Compound, Space group, System, Functional, Remark, Result
monoclinic hafnia, P21/c, "Lu atom occupying a Hf lattice site neighboring a Ti atom occupying a Hf lattice site, charge +1, spin 1, about C1 symmetry, nucleus: O with 1 Ti at 1.82 Å, 1 Hf at 2.20 Å and 1 Lu at 2.26 Å, 2.59 Å from the atom with the most spin", r²SCAN on HSE06 geometries, in a test radical the isotropic part was over 25% off the all-electron value, isotropic ¹⁷O hyperfine coupling a -9.00 MHz; axial ¹⁷O hyperfine coupling b (A∥ = a + 2b) -8.67 MHz
diffusion of the pair of substitutional P and a vacancy on Si sites along the (011) twin boundary in MnP-type NiSi, -, -, DFT-r2SCAN, not checked against measurements, segregation energy from the same defect in bulk NiSi (negative if bound) -0.28 eV
clean (111) surface of platinum, -, "C atom (in C12H9Co2O6; bonded to O and Co; one of 2 alike) of reacted dicobalt hexacarbonyl tert-butylacetylene (split into C12H9Co2O6 (on Pt) and H (on Pt)), areal coverage of 0.94 per square nanometer", PBEsol ΔSCF on r²SCAN+rVV10 geometries, not checked against measurements; other products may be lower, "core-level C 1s binding-energy shift (relative to C bonded to O and Co in gaseous CCTBA, a mean over 6 such atoms, after adding the adsorbate-free surface's work function) -1.38 eV"
clean GaSb (110), -, "reaction Be (adatom) + Ga (top layer) → Be (top layer) + Ga (adatom) (incorporation of an adatom), lateral cell area of 1.58 nm²", RPBE//r²SCAN+rVV10, not checked against measurements; includes a rearrangement of the surface, incorporation energy (negative if favourable) -0.95 eV
diamond (carbon), -, "C self-interstitial, -1 charge state, slightly distorted D2d structure with true D2 symmetry", RPBE at r²SCAN's lattice, -, bond length C-C (the shortest at the defect) 1.298 Å
"slab model of the antipolar orthorhombic Pbca ZrO2 (001) surface (free-standing, 6 cation layers)", -, "orientation given for a 10.1 × 5.3 × 5.1 Å bulk cell, uncapped, lanthanum doping in the second cation plane, 2 La in place of Zr with 1 oxygen vacancy per 53 Å² cell", one-shot HSE06 on r²SCAN+rVV10 orbitals and geometries, the same calculation in r2SCAN+rVV10 missed its lab check; the doped film is only metastable with the dopants in the middle, segregation energy from the film's middle (negative if favorable) -0.755 eV per La
reaction Rh(MeCp)(chd)* → Rh(cyclo[C(CH2)CHCHCHCH])(chd)* + H* on Rh(111) precovered with 1.3 (MeCp) per nm², -, "1.57 nm² cell, chd: 1,3-cyclohexadiene", harmonic transition-state theory on optB88-vdW//rev-vdW-DF2, "the same calculation in rev-vdW-DF2 missed its lab check on clean surfaces' barriers; may be too fast, as any rise to the separated fragments isn't counted", log10 of the forward rate constant in s⁻¹ (200 °C) 8.2; log10 of the forward rate constant in s⁻¹ (300 °C) 9.0; log10 of the forward rate constant in s⁻¹ (400 °C) 9.6
"Ge(110) capped by a monolayer of F, one on each topmost Ge", -, "etch step (*Ge)GeF3 + F(g) → *Ge• + GeF4(g) (F• breaking the last Ge-Ge back bond; once the site has reacted with 2 F2), A = 1.36 nm² per surface cell", r²SCAN+rVV10, not checked against measurements; other bonds change too, "reaction energy (from the separated reactants to the separated products) -3.17 eV; reaction energy (from the separated reactants to the adsorbed products, before desorption) -3.78 eV; desorption energy of the gaseous product 0.61 eV"
reaction AlH3(N(CH3)3)* → AlH2(N(CH3)3)* + H* on Al/Ni-terminated NiAl(110) precovered with 2.4 dmap per nm², -, "1.64 nm² cell, dmap: 1-dimethylamino-2-propoxide", r²SCAN+rVV10//rev-vdW-DF2, the same calculation in rev-vdW-DF2 missed its lab check on clean surfaces' barriers; the layer has a lower arrangement that the search missed; any barrier to entering the layer is left out, energy of the transition state relative to the gas-phase reactant -1.97 eV
Ru(0001) with one hcp-bound O atom per four top-layer Ru atoms (2×2 periodicity), -, "C atom (in C2H5; bonded to 2 H and C, and to 2 Ru of the surface) of reacted ZnEt2 (split into C2H5Zn (on Ru) and C2H5 (on Ru)), areal coverage of 0.57 per square nanometer", PBEsol ΔSCF on r²SCAN+rVV10 geometries, not checked against measurements; other products may be lower, "core-level C 1s binding-energy shift (relative to C bonded to 2 H, C and Zn in gaseous ZnEt2, after adding the adsorbate-free surface's work function) -0.39 eV"
wurtzite AlN, P63mc, "Pt on Al's site, charge -2, spin 1/2, about C1 symmetry", DFT-HSE06, -, net spin on all the Al atoms 0.05 electrons; net spin on all the N atoms 0.32 electrons; net spin on all the Pt atoms 0.63 electrons
"bond-breaking step CH3CH2I* → C2H5* + I* on chlorine-precovered iridium (111), 7.8 Cl nm⁻²", -, lateral cell area: 1.03 nm², harmonic transition-state theory on rev-vdW-DF2, "this method missed its lab check on clean surfaces' barriers; the layer rearranges into a higher form than its reference, and a lower one may exist; the barrier may be too high, as the path starts above the reactants' lowest state; the search may have missed a lower arrangement of the layer; a lower path, on which other bonds change too, may exist", "log10 of the backward rate constant in s⁻¹ (300 °C, per site at unit coverages) -1.7"
a-GeSe, -, "reaction Ge-Ge + HF → Ge-F + H-Ge of one molecule with one Ge-Ge bond, at one 2.5 Å bond picked for a low product, with the attacked Ge bonded to 3 Se and 1 Ge, and the leaving Ge to 4 Ge at angles of 82°, 107° and 112° to the bond, in the product", r²SCAN+rVV10, a learned potential made the glass, distance from the attacked Ge to the leaving Ge 3.68 Å; distance from the attacked Ge to the molecule's F 1.76 Å; distance from the molecule's F to the transferred H 4.48 Å; distance from the leaving Ge to the transferred H 1.55 Å
zinc-blende aluminum arsenide, -, "O atom occupying an As lattice site neighboring a Si atom occupying an Al lattice site, lowest-energy configuration for each charge state", DFT-HSE06, the pair may not be bound; not checked against measurements, "relaxation volume (charge +2, Fermi level at the valence band top) -6.9 Å³; relaxation volume (charge +2, Fermi level at the conduction band bottom) -13.6 Å³; slope of the formation energy with tensile biaxial strain in the (001) plane (charge +2, Fermi level at the valence band top, minimum over orientations) -6 meV/%; slope of the formation energy with tensile biaxial strain in the (001) plane (charge +2, Fermi level at the valence band top, maximum over orientations) 114 meV/%; slope of the formation energy with tensile strain under uniaxial stress along [110] (charge +2, Fermi level at the valence band top, minimum over orientations) -14 meV/%; slope of the formation energy with tensile strain under uniaxial stress along [110] (charge +2, Fermi level at the valence band top, maximum over orientations) 112 meV/%"
4H-silicon carbide, -, "antisite Si on the C sublattice neighboring a Ti atom occupying a Si lattice site, 4H polytype, charge -1, spin 1/2, on the quasi-cubic site of C and the quasi-cubic site of Si, about Cs symmetry, nucleus: C with 4 Si at 1.92 to 1.97 Å and 1 Ti at 2.36 Å, 2.36 Å from the atom with the most spin", DFT-HSE06, -, principal ¹³C hyperfine value (smallest in size) 0.98 MHz; principal ¹³C hyperfine value (middle in size) -6.64 MHz; principal ¹³C hyperfine value (largest in size) -9.15 MHz; core-polarization part of the isotropic ¹³C hyperfine coupling -2.35 MHz
interstitial F at the coincidence interface of Si-terminated CoSi2(111) with Si-terminated 3C-SiC(111), -, "one solute atom per 1.10 nm², matched at 9:13 surface cells, rotated by 13.9°, SiC strained by 1.5% and 1.5%", DFT-r2SCAN, "not checked against measurements; an idealized interface, with no sites tried inside the SiC; includes a transfer of charge that parted faces wouldn't have", "free-surface segregation energy from its most stable form, which pushes one Co off its site into an interstice, in bulk CoSi2 (negative if bound) (solute on the SiC fracture surface) -4.96 eV"
reaction [Y(C2O4)(H2O)7]⁺ + C2O4²⁻ ⇌ [Y(C2O4)2(H2O)4]⁻ + 3 H2O in aqueous solution, -, "ligand, in any protonation state: oxalate", LC-ωPBE-D3(BJ)/SMD//B3LYP-D4 with no outer waters, the same calculation in ωB97M-V/SMD missed its lab check; the method's mean absolute error on like measurements is 10.4 log units, log10 of the binding constant at 25 °C 16.6
Ga-Zn-O in the amorphous phase (Ga:Zn at. ratio 1:1), -, "Ga atom (with a share of the trapped electrons; neighbours O at 1.87, 1.88 and 1.98 Å; nearest metal Ga at 2.54 Å; 2.83 Å from the defect) at interstitial H (charge -1; as a hydroxyl; nearest metals Ga at 2.4 Å, Ga at 2.6 Å, Zn at 2.7 Å, Ga at 2.8 Å and Ga at 2.8 Å)", DFT-r2SCAN, a learned potential made the glass; metals trap two of the electrons, gain of s electrons in the atom's sphere (relative to the same atom without the defect) 0.10
Al(CH3) adsorbed on Al-terminated Al3Ti(110) precovered with 10.7 C per nm², -, lateral cell area: 1.4 nm², rev-vdW-DF2, the surface itself rearranges; the layer has a lower arrangement that the search missed; may include a further rebuilding of the surface, shortest bond from adsorbate Al to surface Al 2.59 Å; shortest bond from adsorbate Al to surface Ti 2.76 Å; Al-C bond length within the adsorbate 1.96 Å; C-H bond length within the adsorbate 1.10 Å
(101)-oriented alpha-cristobalite SiO2 with 4.9 Q3 Si-OH surface sites per nm², -, "band of the Mo-O stretch of O bonded to Mo (one mode per cell) at the reacting site before the step O-MoOCl3* + NH3 → O-MoOCl2(NH2)* + HCl (earlier: MoOCl4 binds at O-H and loses Cl as HCl), A_cell = 1.6 nm²", DFT-PBEsol, not checked against measurements, "infrared intensity (per cell, field normal to the surface) 10 km/mol"
indium gallium zinc oxide (ZnInGaO4), R3m, "P atom occupying an In lattice site, ordered host, 1×10²⁰ defects per cm³ in charge state +2, excluding free-carrier scattering", HSE06 (partly with r²SCAN force constants) + T-matrix and Boltzmann transport, "the same calculation in r2SCAN missed its lab check on dopants that give free carriers; the defect's scattering is probably a little low; the real, disordered material conducts heat much less well", mean phonon-defect scattering rate (0.5 THz) 0.060 ns⁻¹; mean phonon-defect scattering rate (1 THz) 1.0 ns⁻¹; mean phonon-defect scattering rate (1.5 THz) 5.3 ns⁻¹; mean phonon-defect scattering rate (2 THz) 26 ns⁻¹; mean phonon-defect scattering rate (4 THz) 100 ns⁻¹
amorphous In-Ga oxide (In:Ga = 1:1), -, O atom (of those within 4 Å) whose 1s level changes most at an O vacancy holding one H (charge +1), LAK on r²SCAN geometries, such values missed their lab check; a learned potential made the glass; some sites aren't minima in HSE06; some sites include a lasting rearrangement of the glass, size of the quadrupole coupling C_Q of ¹⁷O (mean over the 4 sites where it's bonded to 2 In and 2 Ga) 2.51 MHz; size of the quadrupole coupling C_Q of ¹⁷O (mean over the 3 sites where it's bonded to 3 In and 1 Ga) 2.45 MHz; size of the quadrupole coupling C_Q of ¹⁷O (mean over the 4 sites where it's bonded to 4 In) 2.10 MHz; size of the quadrupole coupling C_Q of ¹⁷O (mean over the 3 sites where it's bonded to 1 In and 2 Ga) 4.15 MHz
amorphous Si3N4 functionalized with NH2 (4.3/nm²) and NH (4.3/nm²), -, "etch step (*N)3Si(NH2) + HF(g) → (*N)2SiF(NH2) + *NH (HF breaking the Si-N back bond, with a neighbouring group of the surface as the proton's relay), Si center with Si-N distances of 1.72, 1.75, 1.77 and 1.77 Å before reaction, 1.77 Å bond cleaved, 1.16 nm² simulation cell", HSE06-D3(BJ)//r²SCAN+rVV10, "not checked against measurements; one patch of a glass that a learned potential made; one site of one small amorphous model; the surface is metastable, as it has a lower form", "adsorption energy before reaction (negative if bound) -0.94 eV; reaction energy (from the separated reactants to the product, at the best site found) -1.11 eV"
gaseous Sb(OH)(OiPr)2, -, name: hydroxodiisopropoxoantimony, ωB97M-V//ωB97X-D3(BJ), -, O 2p share of the orbital emptied by vertical ionization 56 %; Sb 5p share of the orbital emptied by vertical ionization 14 %; C 2p share of the orbital emptied by vertical ionization 12 %; Sb 5s share of the orbital emptied by vertical ionization 11 %; root-mean-square radius of the orbital emptied by vertical ionization 2.1 Å